{"compound": "Ag on Ga2AsP(001)", "method": "r2SCAN with HSE06 band edges", "remark": "this method failed a lab check: a barrier's change between two contacts on one III–V crystal; this method failed a lab check: a barrier's change between two nitrides or other such compounds on Si or Ge", "φBn [eV]": 1.18, "φBp [eV]": 0.62}
{"compound": "MgAu on AlN(10-10)", "method": "DFT-r2SCAN", "interface energy [J m-2]": 1.81}
{"compound": "ScPt(110)/bismuth oxychloride (001)", "method": "r2SCAN+rVV10", "remark": "this method failed a lab check: work of separation", "work of separation W_sep [J m-2]": 0.61}
{"compound": "yttrium antimonide (100) deposited on YNiSb(100)", "method": "r2SCAN+rVV10 with HSE06 band edges", "remark": "this method failed a lab check: a barrier's change between two metals on one substrate", "φBn [eV]": 0.28, "φBp [eV]": 0.12}